Calculated properties

formula; system; theory; remark; result
clean TiN(100) surface; "reaction Mo(MeCp)(CO)2(NO) → O* + C8H7MoNO2* (Mo(MeCp)(CO)2(NO) = dicarbonyl(methylcyclopentadienyl)(nitrosyl)molybdenum) at a full inhibitor layer of aniline (bound by aniline → C6H6N* + ½ H2; 4.5 per nm²), surface cell area 1.78 nm², p = 10 Pa"; transition-state theory on r2SCAN+rVV10; "not checked against measurements; from a constrained structure, not a true saddle; its electronic state is in doubt; the final products' energy is unknown; with estimated vibrations"; "log10 of the net rate per site in s⁻¹ at 150 °C, ignoring competing reactions -38.5; log10 of the net rate per site in s⁻¹ at 250 °C, ignoring competing reactions -31.8; log10 of the net rate per site in s⁻¹ at 350 °C, ignoring competing reactions -27.3"
W (110), bare; "reaction Hf(NMe2)4 → Hf(NMe2)3* + NMe2* (Hf(NMe2)4 = tetrakis(dimethylamido)hafnium) at a full inhibitor layer of 1-octanethiol (bound by OctSH → C8H17S* + ½ H2; 6.1 per nm²), less one molecule per cell,, supercell area of 1.48 nm²"; r2SCAN+rVV10; "not checked against measurements; from a constrained structure, not a true saddle; the inhibitors move aside, over an unknown barrier"; "saddle-point energy relative to the isolated reactants 6.26 eV; activation barrier relative to the adsorbed state 6.84 eV; change in transition-state energy due to the inhibitor (inhibited − uninhibited, most favorable site on each) 9.85 eV"
Ru (0001), bare; "bis(ethylcyclopentadienyl)ruthenium adsorbed on a full inhibitor layer of pinacolborane (bound by HBpin → BC6H12O2* + ½ H2; 2.5 per nm²), supercell area of 1.57 nm²"; r2SCAN+rVV10; not checked against measurements; molecular E_ads, negative for exothermic adsorption -0.65 eV
amorphous HfO2 with 6.7 OH/nm²; "tetrakis(dimethylamido)hafnium adsorbed on a full inhibitor layer of butyltrihydroxysilane (bound by Si(nBu)(OH)3 + OH* → SiC4H11O3* + H2O; 4.2 per nm²), less one molecule per cell,, surface cell area 1.19 nm², p = 10 Pa"; transition-state theory on HSE06-D3(BJ)//r2SCAN+rVV10; "not checked against measurements; one patch of a glass that a learned potential made; the reference layer relaxed to a lower form; with estimated vibrations"; log10(equilibrium coverage) of the molecularly adsorbed species at 250 °C, as a fraction of sites and with reactions neglected -6.7
dried amorphous SiO2, with strained, exposed Si and 1.4 free OH per nm²; "reaction O-H* + Hf(NMe2)4 → O-Hf(NMe2)3* + HNMe2 (Hf(NMe2)4 = tetrakis(dimethylamido)hafnium) at a full inhibitor layer of aniline (bound by aniline → C6H6N* + H*; 1.4 per nm²), 1.45 nm² cell"; rev-vdW-DF2//r2SCAN+rVV10; "not checked against measurements; from a constrained structure, not a true saddle; one patch of a glass that a learned potential made; the slab has a lower form"; "saddle-point energy relative to the isolated reactants -0.96 eV; activation barrier relative to the adsorbed state 0.67 eV"
Cu (111), bare; "reaction [C3H7O]* + Ru(EtCp)2 → EtCp* + [C3H7O]Ru(EtCp) (Ru(EtCp)2 = bis(ethylcyclopentadienyl)ruthenium) at a full inhibitor layer of isopropanol (bound by iPrOH → C3H7O* + ½ H2; 3.4 per nm²), supercell area of 1.48 nm²"; rev-vdW-DF2//r2SCAN+rVV10; not checked against measurements; overall energy change of reaction from isolated reactants to isolated products 2.39 eV